DFT (PBEsol) predicts that a selenium-for-tellurium substitution in Zr₆FeTe₂ in P31m (on 1 of 6 sublattice sites) has an energy of substitution of -0.59 eV.
r2SCAN meta-GGA predicts that a silicon-for-arsenic substitution (next to 1 Al and 3 Ga) in CuPt-ordered Ga₀.₅Al₀.₅As in R3m (on 1 of 14 sublattice sites) (remark: doubtful: it includes the strain energy of another functional's geometry) has an energy of substitution of 1.97 eV.
DFT (PBEsol) predicts that a gallium-for-boron substitution in hexagonal rhenium diboride in P6₃/mmc (on 1 of 16 sublattice sites) has an energy of substitution of 3.45 eV.
DFT (PBE) predicts that Sn substituting for Ti in Hf2TiCN2 in I4mm (1 in 5) (remark: doubtful: it includes the strain energy of another functional's geometry) has an energy of substitution of 6.25 eV.
DFT (PBE) predicts that a cobalt-for-platinum substitution (next to 2 Ge, 2 Ni, 2 Pt and 4 Si) in PtNiGeSi in Pm (on 1 of 8 sublattice sites) has an energy of substitution of 0.49 eV.
r2SCAN meta-GGA predicts that a tin-for-indium substitution in InGaMgO₄ in R3m (on 1 of 4 sublattice sites) has an energy of substitution of 1.39 eV.
DFT-LDA gives an arsenic-for-selenium substitution (site 2 of 3) in ordered TiS₀.₅Se₁.₅ in P3m1 (on 1 of 12 sublattice sites) an energy of substitution of 1.43 eV.
DFT (PBE) gives a sulfur-for-nitrogen substitution in TiN (titanium mononitride) (on 1 of 16 sublattice sites) (remark: doubtful) an energy of substitution of 2.79 eV.
DFT (PBE) predicts that a copper-for-zinc substitution in SrPdZnSi₂ in I4̄m2 (on 1 of 5 sublattice sites) has an energy of substitution of -0.02 eV.
PET-MAD-S 1.6 (machine-learned potential) gives a niobium-for-rhenium substitution in WReO₆ in P4/mmm (on 1 of 4 sublattice sites) an energy of substitution of -3.14 eV.
r2SCAN meta-GGA predicts that an iron-for-platinum substitution in vacancy-ordered double perovskite cesium hexaiodoplatinate (on 1 of 4 sublattice sites) has an energy of substitution of 0.38 eV.
r2SCAN+D3(BJ) gives a bromine-for-tellurium substitution (next to 3 Sb) in InSbSTe₂ in R3m (on 1 of 14 sublattice sites) (remark: doubtful) an energy of substitution of -0.70 eV.
DFT-LDA predicts that Pb substituting for In (site 2 of 5) in In5AlAs6 in P1 (1 in 20) (remark: doubtful: it includes the strain energy of another functional's geometry) has an energy of substitution of 1.02 eV.
PET-OMat-S (machine-learned potential) predicts that a bismuth-for-zirconium substitution in ordered Hf₀.₅Zr₀.₅O₂ in Cmmm (on 1 of 4 sublattice sites) has an energy of substitution of 7.82 eV.
r2SCAN meta-GGA predicts that Pd substituting for Ir in Nb3Ir in Pm-3n (1 in 8) has an energy of substitution of 1.29 eV.
DFT (PBE) predicts that a lead-for-lithium substitution (site 2 of 2) in m-lithium metazirconate (on 1 of 12 sublattice sites) has an energy of substitution of 5.80 eV.